DFT results

GGA-PBEsol run on Ti3RuCu2 (space group No. 123) finished: DOS near EF (about ±0.4 eV) = 0.972 states/eV per atom, spin polarization P close to the Fermi level = 1.95 %, max. atomic spin moment ms = 0.527 Bohr magnetons
r²SCAN run on Ag7Sn (space group No. 225), neutral carbon interstitial (C_i), periodic cell with 32 atoms finished: DOS near EF (about ±0.4 eV) = 0.252 states/eV per atom
r²SCAN run on WIr2Rh (space group No. 38), cobalt replacing iridium (Co_Ir) (site 2 of 3), 1 in every 16 substituted finished: DOS near EF (about ±0.4 eV) = 0.611 states/eV per atom
vdW-DF-cx run on Ti2VCN2 (space group No. 107) finished: DOS near EF (about ±0.4 eV) = 0.472 states/eV per atom
MS-B86bl run on Pd7In (space group Fm-3m) finished: DOS near EF (about ±0.4 eV) = 1.169 states/eV per atom
r²SCAN run on MgAg2Sn (space group No. 123), indium replacing tin (In_Sn), 1 in every 8 substituted finished: DOS near EF (about ±0.4 eV) = 0.275 states/eV per atom
GGA-PBEsol run on D024 ZrPt3 (space group No. 194) finished: DOS near EF (about ±0.4 eV) = 0.212 states/eV per atom
r2SCAN+SOC run on Zr5N5O2 (space group No. 12), neutral vacancy on the zirconium sublattice (V_Zr) (next to 5 N and 1 O), periodic cell with 36 atoms (remark: doubtful: the average over energy may be far from the value at the Fermi level itself, and can even change the other way) finished: DOS near EF (about ±0.4 eV) = 0.085 states/eV per atom
r2SCAN+SOC run on La2Ir2Pt2P3 (space group I-4m2) finished: DOS near EF (about ±0.4 eV) = 0.363 states/eV per atom
HISS run on Pt7Ag5 (space group Pmm2), Au substituting for Pt (site 1 of 5), 1 in 21 finished: DOS near EF (about ±0.4 eV) = 0.427 states/eV per atom
optPBE-vdW run on Ba2ZnAl7 (space group No. 115), neutral vacancy on the barium sublattice (V_Ba), periodic cell with 40 atoms finished: DOS near EF (about ±0.4 eV) = 0.362 states/eV per atom
r²SCAN run on BaV2P2 (space group No. 139), carbon replacing phosphorus (C_P), 1 in every 10 substituted finished: DOS near EF (about ±0.4 eV) = 0.636 states/eV per atom